First-principles data

Compound & Space group & Case & Theory & Formation energy [eV] \\
\hline
ScFe$_{12}$ & #71 & neutral V$_{Fe}$ (site 2 of 3), 26-atom supercell, Fe-rich conditions & r2SCAN & 2.05 \\
HfSn$_{2}$GeO$_{8}$ & #71 & neutral V$_{O}$ (next to 1 Ge, 1 Hf and 1 Sn), 24-atom cell, μ$_{i}$ = μ$_{i}$(pure element) & SevenNet-l3i5 (machine-learned potential) & 4.18 \\